Calculated properties

| compound | case | method | remark | result |
|---|---|---|---|---|
| near-interface Fe_Ga with added H in a-SiO2/a-InGaZnO4 (model 2) | 4.1 Å deep in a-InGaZnO4, measured from interface 1 | r²SCAN | one site in one model; this method missed its lab check | O–H interatomic distance, q = +1 0.977 Å; harmonic-approximation O-H stretch wavenumber ν̃ at q = +1 3474 1/cm; anharmonic ν̃(O–H) stretch, charge state +1 3202 1/cm; harmonic O–D stretching frequency, charge state +1 2529 1/cm; O-D stretch frequency including anharmonicity, defect charge +1 2386 1/cm |
| O vacancy with added H near the amorphous Al2O3/amorphous InGaZnO4 interface | 5.1 Å deep in a-Al2O3, measured from interface 1 | r²SCAN | one site in one model; the passivant doesn't stay bonded at the defect; this method missed its lab check | O–H interatomic distance, q = +3 0.971 Å; harmonic-approximation O-H stretch wavenumber ν̃ at q = +3 3686 1/cm; anharmonic ν̃(O–H) stretch, charge state +3 3511 1/cm; harmonic O–D stretching frequency, charge state +3 2683 1/cm; O-D stretch frequency including anharmonicity, defect charge +3 2590 1/cm |